DFT results

SnCSi8 in Cm; r²SCAN; average bond length from Sn to its 4 closest atoms 2.540 Å; average bond length from C to its 4 closest atoms 2.027 Å
ordered Sn0.5Si0.5O2 in Pc; r²SCAN; average bond length from Sn to its 4 closest atoms 1.946 Å
SnSi3As4S4 in P1; HSE06+D3; average bond length from Sn to its 4 closest atoms 2.519 Å
Zn3Cd3SnGe5As12 in P1; r²SCAN; average bond length from Sn to its 4 closest atoms 2.606 Å
La2Pd2ZnSn in Pmc21; r²SCAN; average bond length from Sn to its 4 closest atoms 2.800 Å
ordered Zn0.5Cd0.5Sn0.5Ge0.5As2 in P1; r²SCAN; average bond length from Sn to its 4 closest atoms 2.617 Å
ordered Sr2Sn0.5Si0.5O4 in F222; r²SCAN; average bond length from Sn to its 4 closest atoms 1.949 Å
Li4SnPbS4Se2 in Cm; HSE06; average bond length from Sn to its 4 closest atoms 2.468 Å; average bond length from Pb to its 4 closest atoms 2.559 Å